DFT results

## a regular Si-O bond near the interface of amorphous La2O3 on amorphous SiO2, 2.7 Å into the amorphous SiO2 from interface 1, total charge 0, reaction: Si-O + a free H atom → Si• + H-O
RPBE results
remark: one path at one site in one model; an end point may not be fully relaxed; may include a change elsewhere in the stack; not checked against measurements
energy of the final state relative to the neutral site alone and a free H atom: 0.04 eV

## interface-adjacent O vacancy for o-Hf₀.₅Zr₀.₅O₂(100) on a-SiO₂, 1.8 Å into the amorphous SiO2 from interface 1, total charge 0, reaction: Si-Si + a free H atom → Si• + H-Si, or a bridge of H
HSE results
remark: one path at one site in one model; an end point may not be fully relaxed; may include a change elsewhere in the stack; the path dips below its end; not checked against measurements
energy of the final state relative to the neutral site alone and a free H atom: -0.35 eV